DFT results

HSE06 hybrid DFT gives Sc2TiSe4 (C2/m) a theoretical band-gap energy of 1.05 eV.

r2SCAN+rVV10 shifted to the HSE06 gap gives C12H8N2O7S (Cc) a refractive index at 17° from [001] at a wavelength of 589 nm of 1.73, a refractive index along the b axis at 589 nm of 1.92 and a refractive index for 589 nm light polarised at an angle of 22° to the a-axis of 1.96.

r2SCAN meta-GGA predicts that Ta2V (Cmcm) has an average volume per atom of 16.7 Å³ per atom.

r2SCAN meta-GGA gives Pt7InGe2Bi2 (I4/mmm) a reflectivity at 450 nm of 61 %, a reflectivity at 550 nm of 63 %, a reflectivity at 633 nm of 59 % and a reflectivity at 650 nm of 59 %.

r2SCAN+rVV10 predicts that Zr3TaSe8 (R-3m) has an unscreened Drude plasma frequency ħω_p of 2.48 eV, a minimum unscreened plasma energy over polarizations of 1.32 eV, a lowest volume plasmon energy E_p of 0.83 eV, a transparency bandwidth above the plasmon resonance of 0.26 eV, an α_s (opaque sample) of 64 % and a visible light transmittance of a 10 nm film of 39 %.

r2SCAN+rVV10 shifted to the HSE06 gap predicts that (NH4)2MoO4 (C2/m) has a direct-transition absorption onset at α = 1 × 10⁴ cm⁻¹ of 6.11 eV, a theoretical absorption onset relative to the band gap of 0.14 eV, a direct-transition absorption onset at α = 10 × 10⁴ cm⁻¹ of 6.18 eV, a direct absorption coefficient at 589 nm of 0.00 per μm and an ideal solar cell efficiency for a 0.5 μm thick absorber with direct absorption only of 0.0 %.

r2SCAN meta-GGA gives AmN (Fm-3m) a real part of the dielectric function at 633 nm of 2.8 and an Im(ε) at 633 nm of 4.0.

r2SCAN meta-GGA predicts that ScPdSb (P6_3mc) has a modulus of the palladium nuclear quadrupole coupling e²Qq/h of 26.1 MHz, a maximum palladium nuclear quadrupole resonance (NQR) frequency of 7.84 MHz, a Sb-site V_zz of 6.42 ×10²¹ V/m², an asymmetry parameter of the electric field gradient at Sb of 0.00, a modulus of the antimony nuclear quadrupole coupling e²Qq/h of 84.3 MHz and a maximum antimony nuclear quadrupole resonance (NQR) frequency of 25.3 MHz.

r2SCAN+rVV10 gives Rb5I4Br (Immm) a theoretical band-gap energy of 4.40 eV.

r2SCAN meta-GGA predicts that K2Zr2O5 (Pnna) has a K/μ of 2.09, a speed of longitudinal sound waves of 5.97 km/s, a sound velocity v_T (shear mode) of 3.23 km/s, a Debye sound velocity v_D of 3.60 km/s, a Θ_D of 432 K and a minimum lattice thermal conductivity of 1.1 W/(m K).

r2SCAN meta-GGA predicts that MgAg6Ga5 (C2/m) has an interband contribution to ε_2 at 3 eV of 6.5 and an interband contribution to ε_2 at 5 eV of 3.9.

r2SCAN+U gives RbAgNiF6 (P312) an effective density of states for holes at T = 300 K of 1.7e+21 cm⁻³, a ΔE to next VB (same spin) of 0.00 eV and a splitting between the highest spin-up and highest spin-down valence states of 0.17 eV.